First-principles data

| Formula | Space group | Case | Functional | Result |
|---|---|---|---|---|
| Se2Te | C2 | -2% [010] uniaxial strain | r2SCAN+D3(BJ) | cell volume per atom 29 Å³ per atom |
| Ag2GeHgS2Te2 | C2 | -3% [010] uniaxial strain | DFT-PBEsol | lowest zone-center optical phonon frequency (negative if imaginary) 23.94 cm-1 |
| Cs3TeH | Pm-3m | - | DFT-HSE06 | cell volume per atom 42 Å³ per atom |
| Ge6S2Se3Te | C2/m | - | PET-OMat-S (machine-learned potential) | G_VRH 22.21 GPa; polycrystalline Young's modulus (Hill) 54.46 GPa; νH 0.226; vL (polycrystal) 3.513 km/s; vt (polycrystal) 2.090 km/s; Debye temperature from elastic constants 240.4 K |
| PtRu | P4/mmm | - | DFT-r2SCAN | length of lattice vector a 2.712 angstrom; lattice parameter c 3.903 angstrom; ρ 17.14 g/cm^3; mean distance to the closest neighbouring atom 2.712 angstrom; shortest Pt–neighbor distance in the first coordination shell 2.712 angstrom; longest center-to-vertex distance in the Pt coordination polyhedron 2.736 angstrom |
| TiMo3 | Immm | - | DFT-HSE06 | lowest zone-center optical phonon frequency (negative if imaginary) 187.0 cm-1 |
| BiBr6Fr | R-3 | +1.5% equibiaxial strain in (11-20) | PBE0-1/3+SOC | calculated direct band gap 2.559 eV |
| Zr3Ti5N4 | Imm2 | - | DFT-HSE06 | D(E) averaged from about 0.4 eV below to about 0.4 eV above EF 0.352 states/eV per atom; G_VRH 115.3 GPa; polycrystalline Young's modulus (Hill) 291.6 GPa; Γ-point frequency of the computational cell's topmost phonon branch 614.8 cm-1; mixing enthalpy with respect to P42/mnm Zr2N and P42/mnm Ti2N 51.06 meV per atom; νH 0.265 |